compound & case & method & remark & result \\
\hline
the reaction Al(C2H5)3* + Ti(CH3)Cl3* → Al(C2H5)3Cl* + Ti(CH3)Cl2* on Al-terminated γ-TiAl(110) & - & harmonic transition-state theory on rev-vdW-DF2 & this method missed its lab check on barriers; the saddle is only one stage's, and another may be higher; DFT didn't follow the whole path & 200 °C forward rate constant per site at unit coverages, log10(k/s⁻¹) 6.8; 300 °C forward rate constant per site at unit coverages, log10(k/s⁻¹) 8.1; 400 °C forward rate constant per site at unit coverages, log10(k/s⁻¹) 9.1; base-10 logarithm of the per-site reverse rate constant in s⁻¹ at 300 °C and unit coverages 10.8 \\
decomposition of the SiI adsorbate to I and Si adatoms on silicon-terminated tetragonal WSi2(112) & - & harmonic transition-state theory on optB88-vdW//rev-vdW-DF2 & the same calculation in rev-vdW-DF2 missed its lab check on barriers & log10(kf/s⁻¹) at 200 °C 11.7; log10(kf/s⁻¹) at 300 °C 11.8; log10(kf/s⁻¹) at 400 °C 11.9; base-10 logarithm of the per-site reverse rate constant in s⁻¹ at 300 °C and unit coverages 7.2 \\
the reaction NH3* + O* → NH2* + OH* on Al/Co-terminated CoAl(110) & - & harmonic transition-state theory on optB88-vdW//rev-vdW-DF2 & the same calculation in rev-vdW-DF2 missed its lab check on barriers; a lower minimum lies just before the saddle & 200 °C forward rate constant per site at unit coverages, log10(k/s⁻¹) 3.7; 300 °C forward rate constant per site at unit coverages, log10(k/s⁻¹) 5.2; 400 °C forward rate constant per site at unit coverages, log10(k/s⁻¹) 6.2 \\
reaction Mo(N(CH3)2)4* → Mo(N(CH3)2)3* + N(CH3)2* on Mo(110) precovered with 4.6 H per nm² & simulation cell of 1.75 nm² in the surface plane & harmonic transition-state theory on optB88-vdW//rev-vdW-DF2 & the same calculation in rev-vdW-DF2 missed its lab check on clean surfaces' barriers; may be too fast, as any rise to the separated fragments isn't counted & log10(kf/s⁻¹) at 200 °C 12.7; log10(kf/s⁻¹) at 300 °C 12.7; log10(kf/s⁻¹) at 400 °C 12.6; log10 of the reactive sticking probability at 300 °C, assuming no blocking by the layer 0.0 \\
the reaction CH3CCHC* → CH2CCHC* + H* on Co/Si-terminated CoSi(100) & - & harmonic transition-state theory on rev-vdW-DF2 & this method missed its lab check on barriers & log10(kf/s⁻¹) at 200 °C 5.8; log10(kf/s⁻¹) at 300 °C 7.0; log10(kf/s⁻¹) at 400 °C 7.9; base-10 logarithm of the per-site reverse rate constant in s⁻¹ at 300 °C and unit coverages 10.4 \\
the reaction SiClN(C(CH3)(NCH(CH3)2))(CH(CH3)2)* → SiN(C(CH3)(NCH(CH3)2))(CH(CH3)2)* + Cl* on Si-terminated CoSi2(111) & - & harmonic transition-state theory on optB88-vdW//rev-vdW-DF2 & the same calculation in rev-vdW-DF2 missed its lab check on barriers; the saddle is mainly another motion than the bond's breaking & log10(kf/s⁻¹) at 200 °C 3.4; log10(kf/s⁻¹) at 300 °C 5.0; log10(kf/s⁻¹) at 400 °C 6.1; base-10 logarithm of the per-site reverse rate constant in s⁻¹ at 300 °C and unit coverages 5.0 \\
elementary step CH2CHC* → CHCHC* + H* at the Ni/Si-terminated (111) surface of NiSi & - & harmonic transition-state theory on rev-vdW-DF2 & this method missed its lab check on barriers & log10(kf/s⁻¹) at 200 °C 3.5; log10(kf/s⁻¹) at 300 °C 5.2; log10(kf/s⁻¹) at 400 °C 6.5; base-10 logarithm of the per-site reverse rate constant in s⁻¹ at 300 °C and unit coverages 2.5 \\
decomposition of adsorbed CH2CH to adsorbed CH2 and adsorbed CH on the Ir(111) surface & - & harmonic transition-state theory on RPBE//rev-vdW-DF2 & - & log10(kf/s⁻¹) at 200 °C 1.5; log10(kf/s⁻¹) at 300 °C 3.6; log10(kf/s⁻¹) at 400 °C 5.1; base-10 logarithm of the per-site reverse rate constant in s⁻¹ at 300 °C and unit coverages 1.1 \\